Simulation summary

InGa2N3 (Cmc21, orthorhombic) was studied in r2SCAN, where its shear modulus equals 90.5 GPa, its Young's modulus equals 232 GPa, its Poisson ratio equals 0.28, its density equals 6.50 g/cm³, its hydrostatic bulk modulus equals 176 GPa and its universal anisotropy index equals 0.09.